First-principles data

monoclinic Co₆Pd (C2/m) by PBEsol => volume 11.1 Å³/atom
tetragonal Ge₂TeS (P4/mmm) by PBEsol => density 5.603 g/cm³, mean distance to the nearest neighbour 2.826 Å, mean distance from S to its 6 nearest neighbours 2.827 Å, mean distance from Te to its 6 nearest neighbours 2.827 Å
trigonal NbWS₂Te₂ (P3m1) by PBE+D3(BJ) (remark: doubtful: the average over energy may be far from the value at the Fermi level itself, and can even change the other way) => density of states within about 0.4 eV of the Fermi level 0.463 states/eV per atom
(110)-oriented tetragonal GdYN₂ surface (P4/mmm), 4.9 Å thick layer by PBEsol => surface energy 1.00 J/m2
(112̄0)-oriented rhombohedral Ag₂ClBr surface (R3̄m), 5.9 Å thick layer by PBEsol => electron affinity 4.85 eV
orthorhombic TiHf₂Si₆ (C222) by PBE => density of states within about 0.4 eV of the Fermi level 0.389 states/eV per atom
(112̄0)-oriented trigonal Ga₃AsSb₂ surface (P3m1), 8.6 Å thick layer by PBE => ionization energy 4.65 eV
InGaSe2 (Pm) by r²SCAN+D3(BJ)-ATM (remark: doubtful: it includes the strain energy of another functional's geometry) => formation energy -0.66 eV/atom
Hf2TiS6 (C2/m), sheet, 2 layers by PBE+D3(BJ) => cleavage energy 0.45 J/m2
cubic Sr₄Se₃S (Pm3̄m) by PBE => mean electronic relative permittivity 5.051, long-wavelength refractive index (mean over directions) 2.248, birefringence (extraordinary less ordinary index) 0.000
Al₃P₂As, (100) film, roughly 8 Å in thickness, corresponding to a {110} face of the cubic parent by optB86b-vdW => calculated band gap 1.31 eV
(100)-oriented orthorhombic Ni₂GeSi surface (Pmn2₁), 5.1 Å thick layer by PBE => work function 4.49 eV
monoclinic SrHfZn₄Sb₄ (P2/m), Zn-site In (7-fold site), x_In = 12.5% by PBEsol => lattice constant a 6.863 Å, lattice constant b 4.935 Å, lattice constant c 7.000 Å, mean distance from the doped site to its 7 nearest neighbours 3.007 Å, change in volume per atom 2.662 %
CaZn2Si2 (Imm2), neutral Si vacancy (4-fold site), 25-atom cell, from the pure elements by LDA => formation energy 0.75 eV
Zr3SiO8 (Cmmm), neutral Zr vacancy (site 1 of 2), 24-atom cell, from the pure elements by PBEsol => formation energy 14.99 eV
(001)-oriented C54 titanium disilicide surface, 10.7 Å thick layer by PBEsol (remark: doubtful: it includes the strain energy of another functional's geometry) => surface energy 2.24 J/m2
(001)-oriented orthorhombic PdSn surface (Pnma), 12.6 Å thick layer by LDA (remark: doubtful: it includes the strain energy of another functional's geometry) => surface energy 1.26 J/m2
WP (P-6m2), (11-20) surface, 6.4 Å film by PBEsol => density of states within about 0.2 eV of the Fermi level 0.595 states/eV per atom
(0001)-oriented hexagonal-diamond germanium surface, film thickness: 6.7 Å, termination: H by PBEsol => surface energy relative to the bulk and H2 molecules 0.292 J/m²
rhombohedral InCu₃O₂ (R3̄m) by WC => density of states within about 0.2 eV of the Fermi level 0.074 states/eV per atom
AlCu (R-3m), (10-10) surface, 4.8 Å film by MACE-MPA-0 (machine-learned potential) => surface energy 0.99 J/m2
(101)-oriented γ-TiCu surface (P4/nmm), 16.6 Å thick layer by PBE => calculated band gap 0.00 eV
tetragonal TiCrN₂ (P4/mmm) by optB88-vdW => density of states within about 0.4 eV of the Fermi level 0.403 states/eV per atom, spin polarisation near the Fermi level -2.06 %, largest spin moment on one atom 2.420 μB
rhombohedral Ge₃Si (R3m), Ge-site Sb (next to 4 Ge), 1-in-21 replacement by r2SCAN (remark: doubtful: it includes the strain energy of another functional's geometry) => substitution energy 1.08 eV